DFT results

rev-vdW-DF2 gives the reaction Ru(cymene)(chd)* → Ru(cymene)* + chd* on Ru(10-15) precovered with 5.9 NH per nm² (1.69 nm² cell, chd: 1,3-cyclohexadiene, cymene: p-cymene) (remark: this method missed its lab check on clean surfaces' barriers; the layer rearranges into a higher form than its reference, and a lower one may exist; the search may have missed a lower arrangement of the layer) an energy of the transition state relative to the gas-phase reactant of -2.16 eV and an energy of the transition state less that on the clean surface, both relative to the gas of 3.02 eV.
rev-vdW-DF2 gives the reaction CH3CH2OH* → CH3CH2O* + H* on Mo(110) precovered with 3.6 PF3 per nm² (1.12 nm² cell) (remark: this method missed its lab check on clean surfaces' barriers; any barrier to entering the layer is left out) an energy of the transition state relative to the gas-phase reactant of -0.95 eV.
r2SCAN+rVV10//rev-vdW-DF2 predicts that bond cleavage in N₂H₄* to yield NH₂NH* and H* on Rh(211) with an acetylacetonate adlayer of 1.7 ligands nm⁻² (1.78 nm² cell, acac: acetylacetonate) (remark: the same calculation in rev-vdW-DF2 missed its lab check on clean surfaces' barriers; any barrier to entering the layer is left out; the slab's lower magnetic state isn't used) has an energy of the transition state relative to the gas-phase reactant of -1.15 eV.